Task: estimate the DFT-HSE06 result for a neutral Al vacancy (V_Al) in Nb8Al in Fmmm (Al-rich environment, 36 atoms per supercell) (remark: doubtful: it includes the strain energy of another functional's geometry).
Answer: defect formation energy 3.96 eV

Q: What does DFT-r2SCAN give for KH3Cu2S2O10 in C2/m?
A: The largest atomic spin magnetic moment is 0.726 μ_B.

Task: estimate the mBEEF result for SrCaAu4Al2 in C2/m (remark: doubtful: it includes the strain energy of another functional's geometry).
Answer: formation energy from the elements -0.80 eV/atom

Task: estimate the DFT-r2SCAN result for a neutral interstitial Ar atom (Ar_i) in Ga2GeBi in I-42d (32-atom supercell, elemental reference states) (remark: doubtful: it includes the strain energy of another functional's geometry).
Answer: defect formation energy 2.31 eV

Task: estimate the r²SCAN+D3(BJ)-ATM result for a C-on-N substitution (C_N) (next to 1 Mg, 2 Sc and 1 Sn) in MgScSnN3 in Cc (on 1 of 24 sublattice sites).
Answer: M_tot per cell 1 μ_B and largest atomic spin magnetic moment 0.513 μ_B

Task: estimate the PET-OMAD-S (machine-learned potential) result for a neutral Al vacancy (V_Al) (14-fold site) in RhPt4Al5 in P4/m (30-atom supercell, elemental reference states) (remark: doubtful: it relaxed to a cell whose proportions differ from the given one's by over 8%).
Answer: defect formation energy 1.33 eV

Q: What does PET-OMat-S (machine-learned potential) give for delta-Al3Ni2 in P-3m1?
A: The volume is 13.8 Å^3/atom.

Q: What does DFT-r2SCAN give for a neutral O vacancy (V_O) (site 1 of 5) in CrPO5 in Cc (28 atoms/cell)?
A: The M_tot per cell is 6 μ_B and the largest atomic spin magnetic moment is 2.272 μ_B.

In experiments on Sn (I41/amd), the mean surface energy is 0.68 J/m² (solid at melting point).
Task: estimate the MS-PBEl result for the hexagonal close-packed tin (10-11) surface (10.2 Å thick film) (remark: doubtful: it includes the strain energy of another functional's geometry).
Answer: surface energy 0.37 J/m²

Q: What does MACE-MPA-0 (machine-learned potential) give for the TiW2AgAl5 (010) surface in Fmm2 (20.2 Å thick film)?
A: The surface energy is 2.05 J/m².

Task: estimate the DFT-HSE06 result for a neutral Pd vacancy (V_Pd) in HfPd2P2 in P-3m1 (30 atoms/cell).
Answer: electronic DOS in a window of about ±0.4 eV centered on the Fermi energy 0.469 states/eV per atom

Q: What does BLYP give for a Se-on-S substitution (Se_S) (6-fold site) in Sc6ZrS8 in Fm-3m (on 1 of 32 sublattice sites) (remark: doubtful: it includes the strain energy of another functional's geometry)?
A: The ΔE_sub is 0.65 eV.